First-principles data

Within TASK on r2SCAN+rVV10 geometries, a short-circuited metal-insulator-metal stack (metal: Pt(110), insulator: wurtzite AlN(0001)) (8 cation planes thick, fcc Pt strained to fit the film, abrupt single-domain model) (remark: the same calculation in HSE06 missed its lab check; an electrode reconstructed) is found to have a conduction-band offset from the electrode Fermi level (P away from the interface) of 4.48 eV, an electron SBH at the interface on the head side of the polarization vector of 4.33 eV, a p-type SBH (polarization away from the interface) of 1.52 eV and a hole injection barrier at the electrode to which the polarization points of 1.68 eV.
Within transition-state theory on HSE06-D3(BJ)//r2SCAN+rVV10, the reaction N-H* + Ru(C6H6)(chd) → N-Ru(chd)(C6H6·H)* (Ru(C6H6)(chd) = (benzene)(1,3-cyclohexadiene)ruthenium) on amorphous Si3N4 with surface densities of 4.3 NH2 and 4.3 NH per nm² (1.16 nm² cell, gas at 10 Pa) (remark: r2SCAN+rVV10 missed its lab check on sticking probabilities; a lower path may exist; its edge-sharing tetrahedra may be unusually reactive; one patch of a glass that a learned potential made; the product can fall back, so it assumes a further step that takes 1 s; the slab has a lower form; with estimated vibrations) is found to have a log10(r_net / s⁻¹) per site at 150 °C, competing reactions neglected of -23.2, a log10(r_net / s⁻¹) per site at 250 °C, competing reactions neglected of -21.7, a log10(r_net / s⁻¹) per site at 350 °C, competing reactions neglected of -20.7 and a log10(r_net / s⁻¹) per site at 450 °C, competing reactions neglected of -19.9.
Within HSE06 on r2SCAN geometries, an O atom (bonded to 1 In, 1 Ga and 1 Zn at 1.87 to 2.04 Å) in non-crystalline In–Ga–Zn oxide with [In]:[Ga]:[Zn] = 4:2:3 (defect-free, quenched sample 6) (remark: such values missed their lab check; a learned potential made the glass) is found to have a ¹⁷O quadrupolar coupling constant C_Q of 5.24 MHz.
Within hybrid DFT (HSE06), Cr on Zr's site in monoclinic ZrO2 (P21/c) (in its lowest form at each charge) (remark: the supercell may bias an open shell's anisotropy; not checked against measurements) is found to have a sensitivity of the defect formation energy to biaxial tensile strain in the (001) plane, charge state -2, electron chemical potential at the VBM of -170 meV/% and a rate of change of formation energy with axial tensile strain, stress applied along [100] only, charge -2, electron chemical potential at the valence band maximum of -74 meV/%.
Within RPBE on r2SCAN+rVV10 geometries, a zero-bias junction of FE HfO2(001) (Pca2_1) with B-terminated ZrB2(0001) on both sides (8 cation planes thick, AlB2-type ZrB2 strained to fit the film, abrupt single-domain model, polarization counted from cubic fluorite) (remark: not checked against measurements) is found to have an electric field in the film perpendicular to the interfaces (positive in the polarisation direction) of 4.1 MV/cm.
H atom transfer from adsorbed SiH2Br to the Si-terminated (112) surface of tetragonal MoSi2, leaving SiHBr* was studied in RPBE//rev-vdW-DF2 (remark: not checked against measurements), where its energy of reaction with all species adsorbed separately equals -0.24 eV.
the gas-phase ion-pair formation e⁻ + GaEt3 → GaEt2⁺ + C2H5⁻ + e⁻ was studied in PBE0-D3(BJ)//ωB97X-D3(BJ) (remark: not checked against measurements), where its reaction threshold energy from thermochemistry at 0 K equals 9.00 eV.
Cu substituting for Ir at the Σ3 (112)[1-10] symmetric tilt grain boundary in CsCl-type IrAl (substituting on the most open Ir site, one solute atom per 0.88 nm²) was studied in DFT (r2SCAN) (remark: not checked against measurements), where its E_seg relative to a substitutional site in bulk IrAl (negative if bound) equals 0.58 eV.
Tricarbonyl(trimethylenemethane)ruthenium adsorbed on a full inhibitor layer of acetylacetone (enol) (bound by Hacac → C5H7O2* + ½ H2; 3.3 per nm²), less one molecule per cell, on clean Mo(110) (1.54 nm² cell) was studied in rev-vdW-DF2//r2SCAN+rVV10 (remark: not checked against measurements; it binds more strongly between the inhibitors), where its E_ads of the molecule (negative = bound) equals -0.40 eV.
m-phase ZrO2 (P21/c) with a silicon content of 6.25% of all cations (clamped to the polar phase's (111) plane at +1% biaxial strain, in its own lowest orientation, one quasi-random Zr30Si2O64 cell) was studied in DFT (PBEsol) (remark: not checked against measurements; the monoclinic phase is strongly distorted), where its minimum pseudocubic lattice parameter equals 5.060 Å, its pseudocubic lattice parameter bpc, with apc ≤ bpc ≤ cpc equals 5.222 Å and its largest pseudocubic lattice parameter equals 5.437 Å.
Within r2SCAN+rVV10, the etch step *RhF3 + *F → RhF4(g) (the Rh is an adatom, and takes F from the terrace) on Rh(111) with 9.1 F per nm² on its terrace (0.99 nm² cell) (remark: not checked against measurements; its electronic state is in doubt; r2SCAN+rVV10's magnetism here may be an artefact) is found to have a surface reaction energy before product desorption of -0.78 eV.
The reaction O-H* + Si2Cl6 → O-SiCl3* + SiHCl3 on methylated amorphous SiO2 with 2.8 Si-CH3/nm² and 1.4 OH/nm² (model of SiOCH) (1.45 nm² cell, gas at 10 Pa) was studied in transition-state theory on optB88-vdW//r2SCAN+rVV10 (remark: r2SCAN+rVV10 missed its lab check on sticking probabilities; one patch of a glass that a learned potential made; the slab may have a lower form; with estimated vibrations), where its log10 of the rate constant from the adsorbed state in s⁻¹ at 250 °C equals -3.3.
An In atom (with a share of the trapped electrons; neighbours O at 2.15, 2.23, 2.31, 2.48, 2.56 and 2.58 Å; nearest metal In at 2.87 Å; 3.04 Å from the defect) at interstitial H (charge -1; as a hydroxyl; nearest metals In at 2.7 Å, In at 2.7 Å, Ga at 2.9 Å, In at 3.0 Å and In at 3.0 Å) in amorphous oxide of In and Ga in the atomic ratio 1:1 was studied in LAK on r2SCAN geometries (remark: such values missed their lab check, which had only other elements; a learned potential made the glass; metals trap two of the electrons, and in HSE06 such forms are almost never as stable as charge +1), where its ¹¹⁵In C_Q equals -335 MHz and its ηQ equals 0.31.
Ge on As's site in zinc-blende InAs (F-43m) (charge -1, no free-carrier scattering, 1e20 defects/cm³) was studied in r2SCAN + T-matrix and Boltzmann transport (remark: this method missed its lab check on dopants that give free carriers; the change in the bonds probably reaches beyond the atoms calculated; the host's gap nearly or wholly closes in this functional), where its mean rate of pure mass-difference scattering of phonons by defects at 0.5 THz equals 2.5e-05 ns⁻¹, its mean rate of pure mass-difference scattering of phonons by defects at 1 THz equals 0.00065 ns⁻¹, its mean rate of pure mass-difference scattering of phonons by defects at 1.5 THz equals 0.0099 ns⁻¹ and its mean rate of pure mass-difference scattering of phonons by defects at 2 THz equals 0.0078 ns⁻¹.
Within PBEsol (partly with r2SCAN force constants) + T-matrix and Boltzmann transport, substitutional S on the O site in bixbyite In2O3 (Ia-3, no. 206) (neutral, 1e20 defects/cm³) (remark: the same calculation in r2SCAN missed its lab check) is found to have a mean rate of pure mass-difference scattering of phonons by defects at 0.5 THz of 0.00033 ns⁻¹, a mean rate of pure mass-difference scattering of phonons by defects at 1 THz of 0.0051 ns⁻¹, a mean rate of pure mass-difference scattering of phonons by defects at 1.5 THz of 0.026 ns⁻¹, a mean rate of pure mass-difference scattering of phonons by defects at 2 THz of 0.084 ns⁻¹, a mean rate of pure mass-difference scattering of phonons by defects at 3 THz of 0.28 ns⁻¹ and a mean rate of pure mass-difference scattering of phonons by defects at 4 THz of 0.38 ns⁻¹.
hexafluoroacetylacetone (enol) adsorbed on hydroxylated α-Al2O3(0001), with 15.3 bridging OH per nm² (coverage 0.73 per nm², intact) was studied in r2SCAN+rVV10 (remark: not checked against measurements; at best metastable, as a reacted form is lower in r2SCAN+rVV10), where its adsorption energy, defined as E(adsorbate/surface) − E(surface) − E(free adsorbate) equals -0.87 eV.